{"formula": "SrZn3Ga", "sg": "I4mm", "case": "-0.75% biaxial strain in the (110) plane", "xc": "v2-sregTM", "density of states within about 0.2 eV of the Fermi energy [states/eV per atom]": 0.445}
{"formula": "CsInS2", "sg": "R-3m, #166", "xc": "MACE-MPA-0 (machine-learned potential)", "bulk modulus B0 [GPa]": 44}
{"formula": "GeSb6S10", "sg": "R-3m, #166", "case": "+3% biaxial strain in the (0001) plane, other dimensions held", "xc": "rev-vdW-DF2", "E_strained − E_unstrained [meV/atom]": 15.65, "half-trace of the in-plane stress tensor (compression negative) [GPa]": 3.391}
{"formula": "Hf2VNiSi4", "sg": "Pmm2", "xc": "LDA", "density of states within about 0.2 eV of the Fermi energy [states/eV per atom]": 0.533}
{"formula": "ruthenium monoboride", "sg": "P-6m2, #187", "case": "-1.6% uniaxial strain along [11-20]", "xc": "r²SCAN", "atomic volume [Å³/atom]": 10.0}
{"formula": "CrPt3", "sg": "I4/mmm, #139", "xc": "r²SCAN", "net magnetic moment μ [μB/atom]": 0.71, "measured": "CrPt3 (Cu3Au type, Pm-3m): saturation moment per atom = 0.545 μB (0 K, ordered state)"}
{"formula": "Pb3Sn2Se5", "sg": "I4/mmm, #139", "case": "+0.5% biaxial strain in the (001) plane", "xc": "vdW-DF", "theoretical Eg^dir [eV]": 0.149}
{"formula": "Bi2Si3Se9", "sg": "P63/m", "xc": "SCAN", "remark": "doubtful: it includes the strain energy of another functional's geometry", "ΔHf [eV per atom]": -0.27}
{"formula": "CoNiAgCu", "sg": "Pmm2, #25", "case": "+1% uniaxial strain along [001]", "xc": "GGA-PBEsol", "net magnetic moment μ [μB/atom]": 0.49}
{"formula": "Sr4Ru2CoNiSi4", "sg": "P1, #1", "xc": "optPBE-vdW", "remark": "doubtful: it includes the strain energy of another functional's geometry", "configurational energy (I-42m ordering taken as zero) [meV/atom]": 3.356}
{"formula": "Ti2Ir4Ni2B", "sg": "I4/mmm, #139", "xc": "MACE-MPA-0 (machine-learned potential)", "lowest zone-center optical phonon frequency (negative if imaginary) [cm^-1]": 88.82}
{"formula": "YC12", "sg": "Fm-3m", "xc": "OFR2", "density of states within about 0.4 eV of the Fermi energy [states/eV per atom]": 0.305}
{"formula": "WRu", "sg": "Pm-3m, #221", "case": "on the lattice of TiRu", "xc": "AM05+SOC", "density of states within about 0.2 eV of the Fermi energy [states/eV per atom]": 1.946, "highest spin magnetic moment among all atomic sites [μB]": 0.205, "max. abs. orbital moment on a single atom [μB]": 0.012}
{"formula": "In6Al2O", "sg": "Fm-3m", "case": "on the lattice of Y6Al2O", "xc": "HSE", "density of states within about 0.2 eV of the Fermi energy [states/eV per atom]": 0.399}
{"formula": "2H delafossite YCuO2", "case": "-4.5% biaxial strain in the (0001) plane, other dimensions held", "xc": "mBJ", "median optical transition energy [eV]": 7.362}
{"formula": "HgInSb", "sg": "C2/m, #12", "xc": "HSE", "remark": "doubtful: it includes the strain energy of another functional's geometry", "ΔHf [eV per atom]": 0.01}